With r2SCAN meta-GGA, we obtain for YKSSe (space group R3m) a formation energy of -2.1 eV per atom.